At the HSE06 level, the (100) surface of Sc2Ba2Sb2P (space group I4/mmm, no. 139) (thickness t = 12.3 Å) shows an average DOS within approximately ±0.2 eV of the Fermi level of 0.399 states/eV per atom.

At the HSE06 level, the (110) surface of GaInAsSb (space group P4mm, no. 99) (thickness t = 13.4 Å) shows an average DOS within approximately ±0.2 eV of the Fermi level of 0.298 states/eV per atom.

At the HSE12s level, the (11-20) surface of Cr3N (space group P6322, no. 182) (thickness t = 9.2 Å) shows an average DOS within approximately ±0.2 eV of the Fermi level of 0.467 states/eV per atom.

At the PBEsol level, the (0001) surface of Pd3Hf (space group R-3m, no. 166) (thickness t = 4.6 Å) shows an average DOS within approximately ±0.2 eV of the Fermi level of 0.576 states/eV per atom.

According to r2SCAN, uranium oxysulfide (UOS) (space group P4/nmm, no. 129) (remark: doubtful) has an average DOS within approximately ±0.2 eV of the Fermi level of 0.169 states/eV per atom and a spin polarization near the Fermi level of 81.59 %.

According to PBEsol, a (110)-oriented slab of GaZnScCa (with a thickness of about 7 Å) has an average DOS within approximately ±0.2 eV of the Fermi level of 0.645 states/eV per atom.

At the MS-B86bl level, the (101) surface of BiSc2O2 (space group I4/mmm, no. 139) (thickness t = 3.5 Å) shows an average DOS within approximately ±0.2 eV of the Fermi level of 0.289 states/eV per atom.

At the v2-sregTM level, Y6Mg2C (space group C2/m, no. 12) shows an average DOS within approximately ±0.2 eV of the Fermi level of 0.842 states/eV per atom.

At the HSE06 level, a (101)-oriented slab of Pb2AlHf5 (roughly 7 Å in thickness, outermost Pb sites occupied by Bi) shows an average DOS within approximately ±0.2 eV of the Fermi level of 0.596 states/eV per atom.

At the vdW-DF level, the (11-20) surface of PtCaP (space group P-6m2, no. 187) (thickness t = 10.0 Å) (remark: doubtful) shows an average DOS within approximately ±0.2 eV of the Fermi level of 0.403 states/eV per atom.

At the MS-B86bl level, TiHfN (space group C2/m, no. 12) shows an average DOS within approximately ±0.2 eV of the Fermi level of 0.743 states/eV per atom.

According to HSE06, the (100) surface of Ni2ZrSi2 (space group I4/mmm, no. 139) (thickness t = 11.2 Å) has an average DOS within approximately ±0.2 eV of the Fermi level of 0.514 states/eV per atom.

At the HSE06 level, the (010) surface of NiV2Se4 (space group C2/m) (6.7 Å film) shows an average DOS within approximately ±0.2 eV of the Fermi level of 0.226 states/eV per atom.

According to HSE06, the (100) surface of NiNbTa (space group Fddd, no. 70) (thickness t = 5.0 Å) has an average DOS within approximately ±0.2 eV of the Fermi level of 0.808 states/eV per atom.

At the HSEsol level, the (110) surface of BiSc3Te2 (space group I4/mmm, no. 139) (thickness t = 8.8 Å) shows an average DOS within approximately ±0.2 eV of the Fermi level of 0.389 states/eV per atom.

At the HSE06 level, Mn2VS4 (space group C2/m) shows an average DOS within approximately ±0.2 eV of the Fermi level of 0.232 states/eV per atom, a spin polarization near the Fermi level of 86.63 % and a largest atomic spin magnetic moment of 3.751 Bohr magnetons.

According to r2SCAN, Au6PdMg2 (space group C2/m, no. 12) has an average DOS within approximately ±0.2 eV of the Fermi level of 0.270 states/eV per atom.

At the HSE06 level, CoSeS (space group P3m1, no. 156) shows an average DOS within approximately ±0.2 eV of the Fermi level of 0.350 states/eV per atom and an average Fermi velocity of 6.603 10⁵ m/s.

According to HSE06, a (001)-oriented slab of PdTiP (around 11 Å in thickness, indices relative to the ordered structure's axes, outermost Ti exchanged for Zr) has an average DOS within approximately ±0.2 eV of the Fermi level of 0.515 states/eV per atom.

According to vdW-DF3-opt2, In5Zr4Sc (space group P4/mmm, no. 123) has an average DOS within approximately ±0.2 eV of the Fermi level of 0.781 states/eV per atom.

At the HSE06 level, the (11-20) surface of Ti2InS (space group R3m) (6.7 Å film) shows an average DOS within approximately ±0.2 eV of the Fermi level of 0.547 states/eV per atom.

At the LDA level, a (100)-oriented slab of Pt8Ti (with a thickness of about 8 Å) shows an average DOS within approximately ±0.2 eV of the Fermi level of 1.237 states/eV per atom.

At the LDA level, the (100) surface of InIr2Ca2 (space group P4/mbm, no. 127) (thickness t = 13.7 Å) shows an average DOS within approximately ±0.2 eV of the Fermi level of 0.482 states/eV per atom.

At the EV93 level, the (101) surface of Al2Pt3Nb (space group P4/mmm, no. 123) (thickness t = 10.9 Å) shows an average DOS within approximately ±0.2 eV of the Fermi level of 0.454 states/eV per atom.

At the HSE06 level, the (11-20) surface of Cu2LaP2 (space group P-3m1, no. 164) (thickness t = 7.9 Å) shows an average DOS within approximately ±0.2 eV of the Fermi level of 0.397 states/eV per atom.

At the PBEsol level, the (11-20) surface of Cu2AgCo3 (space group P3m1, no. 156) (thickness t = 5.1 Å) shows an average DOS within approximately ±0.2 eV of the Fermi level of 0.872 states/eV per atom, a spin polarization near the Fermi level of -54.70 % and a largest atomic spin magnetic moment of 1.867 Bohr magnetons.

At the PBEsol level, the (110) surface of PtRh2V3 (space group P4/mmm, no. 123) (thickness t = 7.6 Å) shows an average DOS within approximately ±0.2 eV of the Fermi level of 1.340 states/eV per atom.

According to PBEsol, the (101) surface of Mo5V4Ta (space group P4/mmm, no. 123) (thickness t = 9.0 Å) has an average DOS within approximately ±0.2 eV of the Fermi level of 0.927 states/eV per atom.

At the MS-PBEl level, the (010) surface of HT-PtTiGe (space group Pnma, no. 62) (thickness t = 3.9 Å) shows an average DOS within approximately ±0.2 eV of the Fermi level of 0.927 states/eV per atom.

According to r2SCAN, the (11-20) surface of Mg3Pd4Al2 (space group P-3m1) (8.7 Å film) (remark: doubtful) has an average DOS within approximately ±0.2 eV of the Fermi level of 0.440 states/eV per atom.

At the rev-vdW-DF2 level, the (110) surface of ZnAg4Pd5 (space group P4/mmm, no. 123) (thickness t = 8.0 Å) (remark: doubtful) shows an average DOS within approximately ±0.2 eV of the Fermi level of 0.402 states/eV per atom.

According to PBEsol, the (100) surface of SnAlZn2Ba (space group I4mm, no. 107) (thickness t = 11.5 Å) has an average DOS within approximately ±0.2 eV of the Fermi level of 0.359 states/eV per atom.